DFT results

| Crystal | Space group | System | Theory | Remark | Result | lab value |
|---|---|---|---|---|---|---|
| CdC2O4 | P21/c | (010) surface | r²SCAN+rVV10 | - | γ_surf 0.52 J m⁻² | - |
| InScTe3 | R3m | - | DFT-HSE06 | - | calculated energy band gap 1.22 eV | - |
| LiNi6Si4 | P-6m2 | - | phonons alone in r²SCAN, at 300 K | - | mean free path of conduction electrons at 300 K with the r2SCAN meta-GGA 8.8 nm | - |
| Rb3TaO8 | I-42m | - | DD-r²SCANH with spin-orbit coupling | - | calculated energy band gap 7.91 eV | - |
| AlLa3O6 | R-3 | - | G0W0@r²SCAN (with r²SCAN's spin-orbit coupling added) | - | calculated minimum direct band gap (G0W0+SOC) 6.12 eV; lowest direct bandgap relative to the fundamental bandgap (one-shot GW with spin-orbit interaction) 0.00 eV | - |
| SnPbCa2Te4 | I-4m2 | - | r²SCAN+rVV10 | - | calculated density 5.81 g/cm³; cohesive energy of the solid 3.76 eV atom⁻¹ | - |
| AuTb3O6 | P-1 | - | r²SCANh | without LO-TO splitting | highest phonon wavenumber at q = 0 (without LO–TO splitting) 666 cm⁻¹ | - |
| Ti2Sr2BaO7 | I4/mmm | - | DFT-r2SCAN | - | highest Γ-point phonon frequency without LO–TO splitting 639 cm⁻¹; absolute Raman efficiency of the dominant line in the 120–400 cm⁻¹ window 89.0 10⁻⁹ per cm and steradian; area of the most intense Raman band in the 120–400 cm⁻¹ range as a percentage of the full-spectrum area 8 %; combined scattering efficiency of all Raman peaks from 120 to 400 cm⁻¹ (longitudinal optical phonons omitted) 217.3 10⁻⁹ per cm and steradian | - |
| ordered ScMg0.75Zn0.25 | P4/mmm | - | DFT-r2SCAN | the magnetic order is undecided | maximum local magnetic moment 0.24 μB; magnetisation μ0M 0.00 T; spin polarization ratio at the Fermi energy (absolute value) 0.00 %; lowest energy among non-FM spin configurations, referenced to FM 0.0 meV per magnetic atom | - |
| SmAsO4 | I41/a | - | DFT-r2SCAN | - | r2SCAN-BTE κl ∥ a at 300 K 9.89 W/(m K); lattice thermal cond. κ_latt ∥ b (T = 300 K, r2SCAN, Boltzmann eq.) 9.89 W/(m K); r2SCAN BTE lattice thermal conductivity along c at 300 K 7.09 W/(m K); mean free path above which phonons carry half of the heat at 300 K (Boltzmann transport, r²SCAN) 46.6 nm; isotopically pure average lattice thermal conductivity at 300 K (r2SCAN, BTE) 9.11 W/(m K); Γ_4ph/Γ_total of heat-carrying phonons at 300 K (r2SCAN, BTE) 2.6 % | - |
| Zr4SiN2 | Cmcm | - | DFT-r2SCAN | - | volume per atom 15.4 A^3/atom | - |
| La6Ge3N2 | I4/mmm | - | DFT-HSE06 | - | magnetization M 0.00 μB per atom | - |
| CuMg2InSe4 | Cm | - | DFT-HSE06 | - | volume per atom 25.7 A^3/atom | - |
| MgSc2Si2 | P4/mbm | - | DFT-r2SCAN | - | electron–phonon coupling constant times mean square phonon energy (r2SCAN, including any spin–orbit correction) 176 meV²; ω_log 26.3 meV | - |
| GaTa4Si | I422 | - | DFT-r2SCAN | - | E_form -0.45 eV atom⁻¹ | - |
| Y2AsS | R-3m | wavelength: 633, thickness: 10 | r²SCAN, for the best-conducting or the mean polarisation | - | lowest plasmon energy (best-conducting or mean polarization) 1.75 eV | - |
| ZrVO4 | P2/c | - | r²SCAN with independent particles and HSE06's gap, at 589 nm | - | Δn at 589 nm (for hν < direct Eg) 0.130; n at 589 nm (for ħω < direct Eg) 2.33 | - |
| Mg2GeSiP4 | I-4 | - | AMSET without the carriers' screening of phonons (r²SCAN's bands fitted to HSE06's, with spin-orbit coupling) | - | n-type carrier mobility at 900 K computed with AMSET 39 cm² V⁻¹ s⁻¹; peak n-type thermoelectric power factor S²σ at 900 K from AMSET 22.5 μW/(cm K²); S (AMSET, ne = 10¹⁹ cm⁻³, T = 900 K) -401 μV K⁻¹; peak n-type ZT at 900 K with an assumed lattice thermal conductivity 1.09; second-best-axis μn at 900 K computed with AMSET 35 cm² V⁻¹ s⁻¹; electron POP scattering rate at 900 K (undoped crystal) 79.5 per ps | - |
| chalcopyrite SnBeAs2 | - | carriers: electrons | DFT-HSE06 | - | smallest principal electron effective mass (HSE06) 0.23 mₑ; HSE06 electron effective mass along the heaviest direction 1.54 mₑ; assured conduction-band density of states effective mass at the HSE06 level 0.69 mₑ; HSE06 Fermi surface complexity factor for electrons 3.2; assured electron complexity factor (HSE06) 3.2; minimum vertical separation between the two lowest conduction bands near the CBM (HSE06) 0.12 eV | - |
| ZrTiS6 | Pm | - | r²SCAN+rVV10 | - | vertical energy gap from the conduction band edge to the next band up 0.64 eV; smallest separation ΔE_min to the next band for near-edge hole states 0.05 eV; lowest hole effective mass in any crystal direction 0.43 mₑ; hole effective mass in the heaviest direction 24.24 mₑ; abs(Ev↑ − Ev↓) 0.00 eV; energy separation between the highest and second-highest valence bands at the VBM k-point 0.17 eV | - |
| InZn2CuSe4 | I-42m | temperature: 300, grain: 20, mass of: In, mass: 65.4 | Boltzmann equation in r²SCAN, with In's mass set to 65.4 | - | κl,avg (300 K, BTE, r2SCAN, mass of one element modified) 8.38 W/(m K); lattice thermal conductivity along the most conductive direction at 300 K (BTE, r2SCAN, atomic mass of one element changed) 8.46 W/(m K); smallest principal component of the lattice thermal conductivity tensor at 300 K from the Boltzmann transport equation with r²SCAN and a modified mass for one element 8.34 W/(m K); lattice thermal conductivity anisotropy κ_max/κ_min at 300 K with one element's mass changed (BTE, r2SCAN) 1.01; orientationally averaged lattice thermal conductivity κl at 300 K with monoisotopic elements and mass substitution on one species (Peierls–Boltzmann equation, r2SCAN) 8.52 W/(m K); mean relative phonon linewidth at 300 K (BTE, r2SCAN, one element's mass changed) 1.59 % | - |
| chalcopyrite AlCuTe2 | - | - | Boltzmann equation in r²SCAN+rVV10 | - | coherence fraction κC/(κP + κC) at 300 K from r2SCAN BTE calculations 1.00 %; ratio of κL in the most conductive direction to that in the least conductive at 300 K (Boltzmann transport, r²SCAN) 1.04; smallest eigenvalue of the κL tensor at 300 K (r2SCAN-BTE) 10.69 W/(m K); r2SCAN Boltzmann-equation mean phonon linewidth relative to frequency at 300 K 0.95 %; BTE-calculated mean phonon thermal conductivity κph at 300 K using the r²SCAN functional 10.97 W/(m K); direction-averaged lattice thermal conductivity κL for 20 nm grains at 300 K from dispersion-corrected r2SCAN 2.25 W/(m K) | thermal conductivity = 0.032 W/(cm K) (chalcopyrite) |
| KTaO8P2 | P21/c | - | DFT-r2SCAN | - | shear modulus G 22 GPa; E 54 GPa | - |
| CdBeGe2As4 | I-4 | - | DFT-r2SCAN | - | LTC in the direction of easiest heat flow at 300 K from the phonon Boltzmann equation at the r2SCAN level 15.33 W/(m K) | - |